First-principles data

| Formula | Space group | Case | Theory | Remark | Result | expt. |
|---|---|---|---|---|---|---|
| SnPb₄Se₅ | R-3m, no. 166 | - | AM05 | doubtful: it includes the strain energy of another functional's geometry | formation energy per atom -0.53 eV per atom | - |
| ordered GaSe₀.₅S₀.₅ | - | two-dimensional (2D) nanosheet | PBE+D4 | - | ionization potential 6.00 eV | - |
| BiScSb₂Te₆ | Cm, no. 8 | two-dimensional (2D) nanosheet, thickness 1 layer | LDA | doubtful | effective mass of electrons 0.16 m_e | - |
| Al₄In₂P₃As₃ | Cm, no. 8 | neutral Vac(As) (next to 3 Al and 1 In), calculated in a cell of 36 atoms | PBEsol | - | calculated width of the largest electronic gap close to EF 0.710 eV; calculated highest occupied to lowest unoccupied eigenvalue gap 0.000 eV | - |
| ordered Mg₀.₅Zn₀.₅SiO₃ | R3, no. 146 | - | rigid-ion Morse (force field) | - | Voigt–Reuss–Hill shear modulus 78.34 GPa; polycrystalline Young's modulus (Hill) 207.1 GPa; elastic constant C11 369.2 GPa; elastic constant C12 159.9 GPa; elastic constant C13 82.16 GPa; elastic constant C33 364.0 GPa | - |
| Ta₂HfC₃ | Cmcm, no. 63 | - | rev-vdW-DF2 | - | calculated band-gap energy 0.00 eV | - |
| HfZr3Nb2N6 | P-6m2 | neutral N vacancy (site 1 of 3), 48-atom cell | r2SCAN | - | density of states within about 0.4 eV of the Fermi energy 0.338 states/eV per atom | - |
| MnVSi₄ | C2/m, no. 12 | (100) surface, 15.1 Å thick | PBEsol | doubtful | γ_surf 2.35 J/m^2 | - |
| Al₂AsBi | R3m, no. 160 | (11-20) surface, 8.4 Å thick | LDA | - | E_vac − E_CBM 4.26 eV | - |
| ordered Ge₁.₅Si₁.₅N₄ | Imm2, no. 44 | neutral Si(Ge) (4-fold site), 28-atom supercell, elemental reference states | MACE-MPA-0 (machine-learned potential) | - | defect formation enthalpy ΔHf -2.01 eV | - |
| HfSiC2 | P3m1 | neutral Si-on-Hf antisite (site 2 of 3), 36-atom cell, from the pure elements | MACE-MPA-0 (machine-learned potential) | - | defect formation enthalpy ΔHf 0.47 eV | - |
| normal spinel Ga₂MgO₄ | - | Bi(Mg), 1/4 substitution | WC | - | calculated width of the largest electronic gap close to EF 2.143 eV; calculated highest occupied to lowest unoccupied eigenvalue gap 0.000 eV | - |
| CdZnAl2Ga2O8 | C2/m | - | PBE | - | formation energy per atom -1.97 eV per atom | - |
| GaInNAs | P3m1, no. 156 | (11-20) surface, 5.6 Å thick | PBE | - | E_vac − E_CBM 4.56 eV | - |
| NaCuO2 | C2/m | (100) surface, 5.7 Å film | PBE | - | E_vac − E_CBM 5.09 eV | - |
| GeSb₂Se₂Te₂ | R3m, no. 160 | - | rVV10 | - | V/N 29.7 Å^3/atom | - |
| InNa3O2 | Pmmm | Pb substituting for In, 1 in 4 | r2SCAN | - | unit-cell edge length a 3.332 Å; unit-cell edge length b 4.454 Å; lattice constant c 6.930 Å; doped-site bond distance d_avg, averaged over the 2 nearest neighbours 2.442 Å; change in average atomic volume 0.830 % | - |
| In₂GaAsSb₂ | P3m1, no. 156 | - | PBE | - | unit-cell edge length a 4.490 Å; lattice constant c 11.01 Å | - |
| Si₂CGe | P3m1, no. 156 | (11-20) surface, 5.2 Å thick | PBE | - | average nearest-neighbor distance 1.998 Å; extent of the slab's atomic coordinates along the surface normal 4.643 Å; shortest interatomic distance 1.796 Å | - |
| Ni₂AsI | P-6m2, no. 187 | - | LDA | - | V/N 16.6 Å^3/atom | - |
| BeCl₂ | P-3m1, no. 164 | two-dimensional (2D) nanosheet, thickness 1 layer | PBEsol+D3(BJ) | - | E_vac − E_CBM 1.72 eV | - |
| ordered Hf₀.₅Zr₀.₅O₂ | P-4m2, no. 115 | N(O) (next to 2 Hf), 25% N-doped, under -1% (001) epitaxial strain | PBEsol | - | unit-cell edge length a 3.533 Å; lattice constant c 5.199 Å; doped-site bond distance d_avg, averaged over the 2 nearest neighbours 2.180 Å; change in average atomic volume 0.211 % | - |
| ordered Sc₀.₄In₀.₄Ga₀.₂N | R3m, no. 160 | C(N) (next to 3 In and 3 Sc), 1/20 substitution | r2SCAN | - | ΔE_sub 3.68 eV | - |
| CaH₂O₂ | - | F(O) in a sheet, F doping level: 12.5% | PBE | doubtful | ionization potential 5.57 eV | - |
| MoSeTe | P-3m1 | sheet, 2 layers | rev-vdW-DF2 | - | average nearest-neighbor distance 2.609 Å; separation of the outermost nuclei along the surface normal 10.45 Å; average layer spacing d_avg 7.033 Å | - |
| ordered Hf₀.₅Zr₀.₅N | P4/mmm, no. 123 | - | WC | - | density of states within about 0.2 eV of the Fermi energy 0.310 states/eV per atom; average Fermi velocity 10.23 10⁵ m/s | - |
| W2S3Te | Pmc21 | sheet, 2 layers | vdW-DF-C09 | - | hole effective mass (harmonic mean over directions) 1.690 m_e | - |
| monoclinic ZrO₂ | - | (010) surface, 7.9 Å thick | LDA | doubtful: it includes the strain energy of another functional's geometry | γ_surf 2.67 J/m^2 | ZrO2 (monoclinic, P21/c): mean surface energy = 3.4 J/m² (surface enthalpy, anhydrous surface, averaged over facets, calorimetry on nanoparticles) |
| Tl₃ClBr₂ | P-6m2, no. 187 | neutral Hᵢ, (0001) biaxial strain ε = -2.4% (indexed on the ordered crystal's axes), 24 atoms per cell | PBEsol | doubtful: the moment doesn't fit the electron count, so bands are partly filled on this k-mesh | total spin magnetic moment of the cell 0.889 μB; max. atomic spin moment ms 0.305 μB | - |
| ordered Hg₀.₅Zn₀.₅S | Cm, no. 8 | Al(Hg) (site 2 of 3), Al doping level: 16.7% | PBE | - | unit-cell edge length a 13.39 Å; unit-cell edge length b 4.002 Å; lattice constant c 11.44 Å; doped-site bond distance d_avg, averaged over the 4 nearest neighbours 2.298 Å; change in average atomic volume -1.136 % | - |
| PbSnSTe | R3m | - | PBE | - | unit-cell edge length a 4.379 Å; lattice constant c 21.58 Å | - |
| chalcopyrite CuInSe2 | I-42d | (110) surface, 8.3 Å film | HSEsol | - | E_vac − E_CBM 4.35 eV | CuInSe2 (I-42d): electron affinity = 4.58 eV |